formula, space group, method, result
RuZn, #129, r²SCAN, average Bader volume of Ru 14.8 Å^3; average Bader volume of Zn 12.2 Å^3
MgZrIn, #38, r²SCAN, average Bader volume of Mg 8.9 Å^3; average Bader volume of Zr 23.2 Å^3; average Bader volume of In 33.3 Å^3
Ag6Au2Sb, #71, r²SCAN, average Bader volume of Ag 17.0 Å^3; average Bader volume of Au 20.1 Å^3; average Bader volume of Sb 22.3 Å^3
Ca2CoGa6, #164, r²SCAN, average Bader volume of Ca 13.5 Å^3; average Bader volume of Co 16.4 Å^3; average Bader volume of Ga 20.1 Å^3